First-principles data

Formula  Symmetry  System  Method  Result
monoclinic ordered Cu2Al0.5In0.5S3  Cm  uniaxial [001] strain of +1%  HSE06  theoretical energy band gap 0.00 eV
C7H5BrTe2  P21  -  r2SCAN+D3(BJ)  first-shell ⟨d⟩ at the Te site 1.919 Å